Calculated properties

Task: estimate the DFT (r2SCAN) result for an O vacancy with added 2 H near the interface of amorphous SiO2 on amorphous InGaZnO4 (model 2) (0.5 Å into the amorphous InGaZnO4 from interface 1) (remark: one site in one model; includes a wider rearrangement of the stack; a lower structure may be missing; the passivant doesn't stay bonded at the defect; binding against interstitial H probably comes from the glass's unlike sites, not an attraction; a nearby site is lower; a lower state of another sort isn't counted; an unsure charge correction; not checked against measurements).
Answer: interstitial-H binding energy (positive if bound) relative to 2 separate H_i 5.0 Å into amorphous SiO2, Fermi energy at the a-InGaZnO4 gap center 1.28 eV